Formula; Symmetry; Case; Method; ⟨dNN⟩ [Å]; Average nearest-neighbor distance at the 6-coordinate C site [Å]
niobium carbide; P-6m2, #187; at the lattice parameters of NbN; DFT (PBEsol); 2.216; 2.216